Calculated properties

low-density non-crystalline InGaZnO$_4$ (mass density 4.75 g/cm³), O atom (bonded to 1 In, 1 Ga and 1 Zn at 1.86 to 2.09 Å), quenched structure 5, no defects by r2SCAN with semicore states (remark: such values missed their lab check; a learned potential made the glass) => C_Q (e²qQ/h) of ¹⁷O 5.49 MHz